First-principles data

C (Fd-3m) / PET-OMat-S (machine-learned potential) / empirically estimated Vickers hardness 74.47 GPa / longitudinal sound speed in the polycrystalline material 17.59 km/s / polycrystalline transverse sound velocity 11.88 km/s / θ$_D$^el 2160 K [measured: Vickers hardness = 96 GPa (diamond), longitudinal speed of sound = 18 km/s (diamond, 293 K), transverse speed of sound = 12.8 km/s (diamond), Debye temperature = 1860 K (diamond, approximate value)]
Sr6In2O (Fm-3m), +1% uniaxial strain along [111] / DFT (PBEsol) / volume 33 Å3/atom